PBEsol+U gives the (1 0 0) surface plane of orthorhombic TiSnO₄ (titanium tin oxide) (Pmn2₁) (thickness t = 6.2 Å) a calculated band gap of 1.58 eV. DFT-r2SCAN gives monoclinic In₄GaAlN₆ (indium gallium aluminum nitride) (Cm) a density of 6.397 g/cm³, a mean distance to the nearest neighbour of 1.998 Å, a lattice constant a of 5.908 Å, a lattice constant b of 10.25 Å, a lattice constant c of 5.484 Å and a β of the conventional cell of 90.05 °. DFT (LDA) gives a neutral Sn vacancy defect (next to 3 S and 3 Se) in trigonal Sn₃SSeTe (P3m1) (24-atom supercell, referenced to the pure elements) (remark: doubtful: it includes the strain energy of another functional's geometry) a defect formation energy of 1.07 eV. DFT-PBEsol predicts that the (0 1 0) orthorhombic MoTa₂CN₂ surface (Amm2) (thickness t = 9.1 Å) has a work function of 4.45 eV.